{"compound": "InSbSeTe2", "space_group": "#160", "system": "two-dimensional (2D) nanosheet, 2L", "method": "PBE+D3(BJ)", "remark": "doubtful", "EA [eV]": 5.15}